Computed values

Within r2SCAN on HSE06 geometries, B on C's site next to Sc on Si's site in 4H-SiC (P63mc) (4H polytype, charge -1, spin 1/2, on the hexagonal site of C and the quasi-cubic site of Si, about Cs symmetry, nucleus: Sc with 3 C at 2.11 to 2.15 Å and 1 B at 2.15 Å, part of the defect, 2.15 Å from the atom with the most spin) (remark: not checked against measurements) is found to have a quadrupole coupling eQVzz/h of ⁴⁵Sc of -15.7 MHz.